DFT results

We ran DFT-HSE06 on a regular Si-Si bond with added OH near the interface of nitrided SiO2 on Si(001) (1.2 Å into the Si from interface 1) (remark: one site in one model; shallow levels aren't counted; a lower structure may be missing) and found that its stable charge with the Fermi level at the VBM of Si is 1 e and its stable charge with the Fermi level at the CBM of Si is -1 e.
When interstitial C near the interface of HfO2/SiO2 on Si(001) (model 2) (0.1 Å into the amorphous SiO2 from interface 3, the second interface of SiO2 with HfO2, bonded to 2 O + 1 Si at charge +2, bonded to 1 Hf + 1 O + 1 Si at charge -1) is calculated with HISS (remark: one site in one model; shallow levels aren't counted; includes a wider rearrangement of the stack), the stable charge with the Fermi level at the VBM of Si is 2 e and the stable charge with the Fermi level at the CBM of Si is -1 e.
When P on Si's site with added H near the interface of HfO2 on Si(001) (0.4 Å into the Si from interface 1, the upper (001) face of Si against HfO2) is calculated with DFT-r2SCAN (remark: one site in one model; shallow levels aren't counted; the passivant doesn't stay bonded at the defect; includes a wider rearrangement of the stack), the stable charge with the Fermi level at the VBM of Si is 2 e and the stable charge with the Fermi level at the CBM of Si is -2 e.